Computed values

When Ge2BiSbS5 (space group R3m) is calculated with rev-vdW-DF2, the density is 5.020 g/cm³, the mean distance to the nearest neighbour is 2.653 Å, the lattice constant a is 3.861 Å, the lattice constant c is 48.92 Å and the mean distance from the S site to its first shell of neighbours is 2.769 Å.
When AlBInN3 (space group No. 156) is calculated with r²SCAN (remark: doubtful), the hole mass (harmonic mean over directions) is 0.592 m_e.
We ran PET-OMat-S (machine-learned potential) on AlAs2CaLi (space group No. 47) and found that its volume is 26.9 Å³ per atom.
When AgO8V3Y (space group No. 156) is calculated with PBE+U, the lattice constant a is 5.891 Å and the lattice constant c is 5.383 Å.
We ran vdW-DF-C09 on MgGeN2 (space group P3m1) and found that its lowest optical phonon at the zone centre (negative if imaginary) is 150.1 cm⁻¹.
When a sheet of TaO2 is calculated with GGA-PBEsol, the work function is 6.90 eV.
We ran GGA-PBEsol on NiSiTi2 (space group No. 119) and found that its density of states within about 0.2 eV of the Fermi level is 0.961 states/eV per atom and its mean Fermi velocity is 2.137 10⁵ m/s.
We ran GGA-PBEsol on GeSiO4 (space group Cmmm) (-1.5% uniaxial strain along [100]) and found that its static dielectric constant is 12.0.
When an isolated sheet of ordered Zr0.5Hf0.5PCl is calculated with MS2 (remark: doubtful), the electron affinity is 4.60 eV.
We ran DFT-LDA on Br6Pb2Zn (space group No. 139) and found that its volume is 26.2 Å³ per atom.
We ran PET-OMat-S (machine-learned potential) on C2LuNb (space group No. 166) and found that its shear modulus (Hill average) is 152.0 GPa, its Young's modulus (Hill average) is 366.7 GPa, its elastic constant C11 is 406.9 GPa, its elastic constant C12 is 99.49 GPa, its elastic constant C13 is 122.0 GPa and its elastic constant C33 is 371.2 GPa.
We ran r²SCAN+rVV10 on yttrium zirconate pyrochlore (biaxially strained by -2.4% in the (001) plane) (remark: doubtful) and found that its hole mass (harmonic mean over directions) is 0.842 m_e.